Simulation summary

GGA-PBE gives the (010) surface of ThIr [Cmcm] an E_vac − EF of 3.9 eV.
r²SCAN predicts that the (10-12) surface plane of ZnTi2N MAX phase has an E_vac − EF of 3.5 eV.
r²SCAN predicts that the (1 1 0) surface plane of intermetallic Ba2Pd2Sn [C2/c, no. 15] has an E_vac − EF of 1.8 eV.
r²SCAN+rVV10 predicts that the (0001) surface plane of Ni3Ag4Ge (nickel silver germanide) [P-3, no. 147] (ISPIN = 1) has an E_vac − EF of 4.6 eV.
r²SCAN predicts that the (0 0 1) surface plane of CsYNi4As4 (cesium yttrium nickel arsenide) [P4/mmm, no. 123] (ISPIN = 1) has an E_vac − EF of 0.9 eV.
r²SCAN gives the (11-20) surface plane of RaPtP (radium platinum phosphide) [P-6m2, no. 187] an E_vac − EF of 2.7 eV.
r²SCAN predicts that the (1 1 1) surface plane of Ba2Rh5B4 (barium rhodium boride) [Fddd, no. 70] has an E_vac − EF of 2.6 eV.
r²SCAN gives the (0001) surface plane of Hf6Ti5N12 (hafnium titanium nitride) [R-3m, no. 166] an E_vac − EF of 6.7 eV.
r²SCAN predicts that the (0 0 1) surface plane of intermetallic LaZrTa5W3 [P4/nmm, no. 129] has an E_vac − EF of 3.0 eV.
r²SCAN+rVV10 gives the (10-12) surface of Zr2TlC [P63/mmc] an E_vac − EF of 3.3 eV.
r²SCAN+rVV10 gives the (0 0 1) surface plane of intermetallic BaPtCd [P4/nmm, no. 129] an E_vac − EF of 2.0 eV.
r²SCAN predicts that the (210) surface of B2 PdBe [Pm-3m] has an E_vac − EF of 4.6 eV.
r²SCAN predicts that the (0 0 1) surface plane of intermetallic La2ScRh3 [Immm, no. 71] has an E_vac − EF of 2.7 eV.
GGA-PBE predicts that the (1 1 1) surface plane of Li2Ba2Ge3 (lithium barium germanide) [Cmcm, no. 63] has an E_vac − EF of 2.6 eV.
r²SCAN gives the (0 1 0) surface plane of intermetallic ThRh [Cmcm, no. 63] an E_vac − EF of 3.9 eV.
r²SCAN gives the (1 1 0) surface plane of BaRh2B2 (barium rhodium boride) [Fddd, no. 70] an E_vac − EF of 3.3 eV.
r²SCAN predicts that the (102) surface of RhIrO3 [P21/c] has an E_vac − EF of 5.5 eV.
r²SCAN+rVV10 predicts that the (001) surface of ThSiSe [I4/mmm] has an E_vac − EF of 4.6 eV.
GGA-PBE predicts that the (1 1 1) surface plane of intermetallic La3Y [Pm-3m, no. 221] has an E_vac − EF of 3.2 eV.
r²SCAN predicts that the (1 0 0) surface plane of intermetallic SrNi4Al [Cmmm, no. 65] (ISPIN = 1) has an E_vac − EF of 3.5 eV.
GGA-PBE gives the (1 0 2) surface plane of intermetallic TaW [P4/nmm, no. 129] an E_vac − EF of 4.7 eV.
GGA-PBE gives the (1 1 0) surface plane of antiperovskite InSc3N an E_vac − EF of 2.7 eV.
r²SCAN gives the (0001) surface of BaTh3Cu2Ge4 [R-3m] an E_vac − EF of 1.5 eV.
r²SCAN+rVV10 predicts that the (100) surface of BaIr2Ge2 [P21/c] has an E_vac − EF of 4.2 eV.
r²SCAN gives the (1 0 3) surface plane of BaNiSi (barium nickel silicide) [Pnma, no. 62] (ISPIN = 1) an E_vac − EF of 3.1 eV.
GGA-PBE predicts that the (1 1 1) surface plane of L12 Ir3Zr [Pm-3m, no. 221] has an E_vac − EF of 4.7 eV.
GGA-PBE predicts that the (1 0 0) surface plane of NaCl-type ScSb has an E_vac − EF of 4.3 eV.
r²SCAN predicts that the (0 0 1) surface plane of B11 AuTi [P4/nmm, no. 129] has an E_vac − EF of 4.8 eV.
r²SCAN gives the (10-10) surface plane of intermetallic HfPt3 [P63/mmc, no. 194] an E_vac − EF of 5.2 eV.
r²SCAN+rVV10 gives the (0 0 1) surface plane of Zr3Bi2H4 (zirconium bismuth hydride) [I4/mmm, no. 139] an E_vac − EF of 4.3 eV.
r²SCAN predicts that the (1 1 0) surface plane of intermetallic Rh3In3Sn4 [Im-3m, no. 229] has an E_vac − EF of 4.3 eV.